We ran r²SCAN + T-matrix and Boltzmann transport on the Mg interstitial in 4H-silicon carbide (No. 186) (4H polytype, charge +2, no free-carrier scattering, 1e20 defects/cm³) (remark: this method missed its lab check on dopants that give free carriers; the defect's scattering is probably a little low) and found that its mean phonon relaxation rate due to defect scattering at 2 THz is 0.11 ns⁻¹, its mean phonon relaxation rate due to defect scattering at 3 THz is 0.58 ns⁻¹, its mean phonon relaxation rate due to defect scattering at 4 THz is 2.0 ns⁻¹, its mean phonon relaxation rate due to defect scattering at 6 THz is 14 ns⁻¹, its mean phonon relaxation rate due to defect scattering at 8 THz is 110 ns⁻¹ and its mean phonon relaxation rate due to defect scattering at 12 THz is 160 ns⁻¹.
When a Ge dopant on a B site in BN (boron nitride) (No. 216) (charge +1, no free-carrier scattering, 1e20 defects/cm³) is calculated with r²SCAN + T-matrix and Boltzmann transport (remark: this method missed its lab check on dopants that give free carriers; the defect's scattering is probably a little low), the mean phonon relaxation rate due to defect scattering at 3 THz is 0.77 ns⁻¹, the mean phonon relaxation rate due to defect scattering at 4 THz is 3.3 ns⁻¹, the mean phonon relaxation rate due to defect scattering at 6 THz is 54 ns⁻¹, the mean phonon relaxation rate due to defect scattering at 8 THz is 600 ns⁻¹, the mean phonon relaxation rate due to defect scattering at 12 THz is 92 ns⁻¹ and the mean phonon relaxation rate due to defect scattering at 16 THz is 87 ns⁻¹.
When a F dopant on an O site in beta-gallium oxide (No. 12) (threefold (two octahedral Ga neighbors) O site, charge +1, no free-carrier scattering, 1e20 defects/cm³) is calculated with HSE06 (partly with r²SCAN force constants) + T-matrix and Boltzmann transport (remark: the same calculation in r2SCAN missed its lab check on dopants that give free carriers; the defect's scattering is probably a little low), the mean phonon relaxation rate due to defect scattering at 1.5 THz is 0.57 ns⁻¹, the mean phonon relaxation rate due to defect scattering at 2 THz is 2.6 ns⁻¹, the mean phonon relaxation rate due to defect scattering at 3 THz is 17 ns⁻¹, the mean phonon relaxation rate due to defect scattering at 4 THz is 34 ns⁻¹ and the mean phonon relaxation rate due to defect scattering at 6 THz is 47 ns⁻¹.
We ran r²SCAN + T-matrix and Boltzmann transport on Fe on Al's site in wurtzite AlN (P63mc) (charge -1, 4 unpaired electrons, no free-carrier scattering, 1e20 defects/cm³) (remark: this method missed its lab check on dopants that give free carriers; the defect's scattering is probably a little low; leaves out scattering by the defect's spin or reorientation) and found that its mean phonon relaxation rate due to defect scattering at 2 THz is 0.64 ns⁻¹, its mean phonon relaxation rate due to defect scattering at 3 THz is 12 ns⁻¹, its mean phonon relaxation rate due to defect scattering at 4 THz is 270 ns⁻¹, its mean phonon relaxation rate due to defect scattering at 6 THz is 110 ns⁻¹, its mean phonon relaxation rate due to defect scattering at 8 THz is 86 ns⁻¹ and its mean phonon relaxation rate due to defect scattering at 12 THz is 100 ns⁻¹.
When a C dopant on a Ga site in cubic gallium arsenide (charge +1, no free-carrier scattering, 1e20 defects/cm³) is calculated with r²SCAN + T-matrix and Boltzmann transport (remark: this method missed its lab check on dopants that give free carriers; the defect's scattering is probably a little low), the mean phonon relaxation rate due to defect scattering at 0.5 THz is 0.012 ns⁻¹, the mean phonon relaxation rate due to defect scattering at 1 THz is 0.25 ns⁻¹, the mean phonon relaxation rate due to defect scattering at 1.5 THz is 2.4 ns⁻¹, the mean phonon relaxation rate due to defect scattering at 2 THz is 21 ns⁻¹, the mean phonon relaxation rate due to defect scattering at 3 THz is 74 ns⁻¹ and the mean phonon relaxation rate due to defect scattering at 4 THz is 40 ns⁻¹.
We ran HSE06 (partly with r²SCAN force constants) + T-matrix and Boltzmann transport on a substitutional Nb dopant in cubic diamond (carbon) (charge -1, 2 unpaired electrons, no free-carrier scattering, 1e20 defects/cm³) (remark: the same calculation in r2SCAN missed its lab check on dopants that give free carriers; leaves out scattering by the defect's spin or reorientation; from a small supercell, whose images affect the defect strongly) and found that its mean phonon relaxation rate due to defect scattering at 4 THz is 27 ns⁻¹, its mean phonon relaxation rate due to defect scattering at 6 THz is 85 ns⁻¹, its mean phonon relaxation rate due to defect scattering at 8 THz is 34 ns⁻¹, its mean phonon relaxation rate due to defect scattering at 12 THz is 66 ns⁻¹, its mean phonon relaxation rate due to defect scattering at 16 THz is 160 ns⁻¹ and its mean phonon relaxation rate due to defect scattering at 24 THz is 130 ns⁻¹.
When a Fe dopant on an Al site in corundum (alumina) (neutral, 5 unpaired electrons, 1e20 defects/cm³) is calculated with HSE06 (partly with r²SCAN force constants) + T-matrix and Boltzmann transport (remark: the same calculation in r2SCAN missed its lab check; leaves out scattering by the defect's spin or reorientation), the mean phonon relaxation rate due to defect scattering at 2 THz is 0.14 ns⁻¹, the mean phonon relaxation rate due to defect scattering at 3 THz is 0.96 ns⁻¹, the mean phonon relaxation rate due to defect scattering at 4 THz is 4.8 ns⁻¹, the mean phonon relaxation rate due to defect scattering at 6 THz is 120 ns⁻¹, the mean phonon relaxation rate due to defect scattering at 8 THz is 89 ns⁻¹ and the mean phonon relaxation rate due to defect scattering at 12 THz is 62 ns⁻¹.
We ran HSE06 (partly with r²SCAN force constants) + T-matrix and Boltzmann transport on a Mg dopant on an In site in bixbyite indium oxide (C2-symmetric In site, charge -1, no free-carrier scattering, 1e20 defects/cm³) (remark: the same calculation in r2SCAN missed its lab check on dopants that give free carriers; the defect's scattering is probably a little low) and found that its mean phonon relaxation rate due to defect scattering at 0.5 THz is 0.012 ns⁻¹, its mean phonon relaxation rate due to defect scattering at 1 THz is 0.18 ns⁻¹, its mean phonon relaxation rate due to defect scattering at 1.5 THz is 0.83 ns⁻¹, its mean phonon relaxation rate due to defect scattering at 2 THz is 2.5 ns⁻¹, its mean phonon relaxation rate due to defect scattering at 3 THz is 13 ns⁻¹ and its mean phonon relaxation rate due to defect scattering at 4 THz is 44 ns⁻¹.
When a Sc dopant on a Zn site in wurtzite zinc oxide (No. 186) (charge +1, no free-carrier scattering, 1e20 defects/cm³) is calculated with PBEsol (partly with r²SCAN force constants) + T-matrix and Boltzmann transport (remark: the same calculation in r2SCAN missed its lab check on dopants that give free carriers; the defect's scattering is probably a little low), the mean phonon relaxation rate due to defect scattering at 1.5 THz is 1.3 ns⁻¹, the mean phonon relaxation rate due to defect scattering at 2 THz is 4.1 ns⁻¹, the mean phonon relaxation rate due to defect scattering at 3 THz is 16 ns⁻¹ and the mean phonon relaxation rate due to defect scattering at 4 THz is 17 ns⁻¹.
When a K dopant on a Mg site in rock-salt magnesium oxide (charge -1, no free-carrier scattering, 1e20 defects/cm³) is calculated with PBEsol (partly with r²SCAN force constants) + T-matrix and Boltzmann transport (remark: the same calculation in r2SCAN missed its lab check on dopants that give free carriers; the defect's scattering is probably a little low), the mean phonon relaxation rate due to defect scattering at 2 THz is 0.31 ns⁻¹, the mean phonon relaxation rate due to defect scattering at 3 THz is 1.6 ns⁻¹, the mean phonon relaxation rate due to defect scattering at 4 THz is 5.7 ns⁻¹, the mean phonon relaxation rate due to defect scattering at 6 THz is 82 ns⁻¹, the mean phonon relaxation rate due to defect scattering at 8 THz is 120 ns⁻¹ and the mean phonon relaxation rate due to defect scattering at 12 THz is 180 ns⁻¹.
When a P dopant on a Si site in zinc-blende GeSi (ordered model, charge +1, no free-carrier scattering, 1e20 defects/cm³) is calculated with HSE06 (partly with r²SCAN force constants) + T-matrix and Boltzmann transport (remark: the same calculation in r2SCAN missed its lab check on dopants that give free carriers; the real, disordered material conducts heat much less well), the mean phonon relaxation rate due to defect scattering at 0.5 THz is 0.00024 ns⁻¹, the mean phonon relaxation rate due to defect scattering at 1 THz is 0.0058 ns⁻¹, the mean phonon relaxation rate due to defect scattering at 1.5 THz is 0.046 ns⁻¹, the mean phonon relaxation rate due to defect scattering at 2 THz is 0.23 ns⁻¹, the mean phonon relaxation rate due to defect scattering at 3 THz is 6.0 ns⁻¹ and the mean phonon relaxation rate due to defect scattering at 4 THz is 5.1 ns⁻¹.
When a substitutional Nb dopant in silicon-I (charge -1, 2 unpaired electrons, no free-carrier scattering, 1e20 defects/cm³) is calculated with r²SCAN + T-matrix and Boltzmann transport (remark: this method missed its lab check on dopants that give free carriers; leaves out scattering by the defect's spin or reorientation), the mean phonon relaxation rate due to defect scattering at 1 THz is 0.39 ns⁻¹, the mean phonon relaxation rate due to defect scattering at 1.5 THz is 2.9 ns⁻¹, the mean phonon relaxation rate due to defect scattering at 2 THz is 26 ns⁻¹, the mean phonon relaxation rate due to defect scattering at 3 THz is 100 ns⁻¹, the mean phonon relaxation rate due to defect scattering at 4 THz is 190 ns⁻¹ and the mean phonon relaxation rate due to defect scattering at 6 THz is 130 ns⁻¹.